Calculations on a two-dimensional structure of Ta3Br4Cl4 with GGA-PBEsol (remark: doubtful: the cell and its end members may not have kept one structure) yield a ΔE_mix vs. isostructural 2D Ta3Br8 and 2D Ta3Cl8 of 0.242 meV atom⁻¹.